First-principles data

[r2SCAN] ScRuRhIn [F-43m]: mean atomic volume = 16.4 Å³ per atom
[r2SCAN] YMgCuAg [F-43m]: N(EF) = 0.67 per eV per atom
[r2SCAN] CaPd3Au [Imma]: electric field gradient Vzz at Ca = 2.43 ×10²¹ V/m², calcium electric field gradient (EFG) asymmetry parameter = 0.88, absolute value of eQV_zz/h at the calcium nucleus = 2.40 MHz, maximum calcium nuclear quadrupole resonance (NQR) frequency = 0.472 MHz
[r2SCAN] Sr2Pt5Si3 [Ibam]: 5d orbital population per Pt atom (occupied states) = 9.1, centroid of the occupied Pt 5d PDOS (EF = 0) = -3.82 eV, 3p orbital population per Si atom (occupied states) = 2.9, centroid of the occupied Si 3p PDOS (EF = 0) = -4.21 eV
[r2SCAN+rVV10] SrAgScTe3 [P21/m]: rate of change of the band gap with pressure = -44.9 meV/GPa, theoretical slope of Eg versus the natural logarithm of volume = 1.78 eV, theoretical V(∂Eg^dir/∂V) = 0.92 eV, bulk modulus (K) = 39.6 GPa
[r2SCAN+rVV10] TlYSe2 [R-3m]: incompressibility = 46 GPa
[r2SCAN+U] Ba2FePtO6 [Fm-3m]: magnetic polarization J = 0.54 T, spin polarization at EF = -100 %
[r2SCAN] NiPt3Cu12 [P4/mmm]: 3d orbital population per Ni atom (occupied states) = 9.0, centroid of the occupied Ni 3d PDOS (EF = 0) = -1.18 eV, 5d orbital population per Pt atom (occupied states) = 9.3, centroid of the occupied Pt 5d PDOS (EF = 0) = -3.17 eV, 3d orbital population per Cu atom (occupied states) = 9.8, centroid of the occupied Cu 3d PDOS (EF = 0) = -2.57 eV